Compound; System; Theory; Remark; Result
clean W(110) surface; "reaction Ta(NtBu)(NMe2)3 → Ta(NtBu)(NMe2)2* + NMe2* (Ta(NtBu)(NMe2)3 = (tert-butylimido)tris(dimethylamido)tantalum) at a full inhibitor layer of (dimethylamino)trimethylsilane (bound by SiMe3(NMe2) → SiC5H14N* + ½ H2; 2.0 per nm²), 1.48 nm² surface unit cell, gas-phase pressure of 10 Pa"; transition-state theory on optB88-vdW//r²SCAN+rVV10; "not checked against measurements; the inhibitors move aside, over an unknown barrier; the product can fall back, so it assumes a further step that takes 1 s; with estimated vibrations"; "log10 of the site-normalized net reaction rate in s⁻¹ at 150 °C, with competing channels neglected -34.6; log10 of the site-normalized net reaction rate in s⁻¹ at 250 °C, with competing channels neglected -31.7; log10 of the site-normalized net reaction rate in s⁻¹ at 350 °C, with competing channels neglected -29.6"
clean Cu(100) surface; reaction aniline → NHPh* + H* (by N-H scission), 1.01 nm² surface unit cell, gas-phase pressure of 10 Pa; transition-state theory on rev-vdW-DF2//r²SCAN+rVV10; "this method missed its lab check on sticking probabilities; assumes that the H is carried off"; "log10 of the site-normalized net reaction rate in s⁻¹ at 150 °C, with competing channels neglected -1.6; log10 of the site-normalized net reaction rate in s⁻¹ at 250 °C, with competing channels neglected -1.4; log10 of the site-normalized net reaction rate in s⁻¹ at 350 °C, with competing channels neglected -1.3; log10 of the site-normalized net reaction rate in s⁻¹ at 450 °C, with competing channels neglected -1.1"
wurtzite CoO(0001) with 5.7 bridging OH per nm² (a model of cobalt's native oxide); "reaction Ru(tmm)(CO)3 → Ru(tmm)(CO)2* + CO (Ru(tmm)(CO)3 = tricarbonyl(trimethylenemethane)ruthenium) at a full inhibitor layer of acetylacetone (enol) (bound by Hacac + OH* → C5H7O2* + H2O; 2.8 per nm²), 1.40 nm² cell, gas at 10 Pa"; transition-state theory on rev-vdW-DF2//r²SCAN+rVV10; "not checked against measurements; a higher saddle may lie on the way; this method nearly closes the oxide's gap; with estimated vibrations"; "log10 of the site-normalized net reaction rate in s⁻¹ at 150 °C, with competing channels neglected -28.0; log10 of the site-normalized net reaction rate in s⁻¹ at 250 °C, with competing channels neglected -22.8; log10 of the site-normalized net reaction rate in s⁻¹ at 350 °C, with competing channels neglected -19.2"
bare Mo(110); "reaction MoO2Cl2 → MoO2Cl* + Cl* at a full inhibitor layer of acetic acid (bound by AcOH → C2H3O* + O* + ½ H2; 3.9 per nm²), 1.54 nm² cell, gas at 10 Pa"; transition-state theory on rev-vdW-DF2//r²SCAN+rVV10; "not checked against measurements; the product can fall back, so it assumes a further step that takes 1 s; with estimated vibrations"; "log10 of the site-normalized net reaction rate in s⁻¹ at 250 °C, with competing channels neglected -6.8; log10 of the site-normalized net reaction rate in s⁻¹ at 400 °C, with competing channels neglected -7.4; log10 of the site-normalized net reaction rate in s⁻¹ at 550 °C, with competing channels neglected -8.6"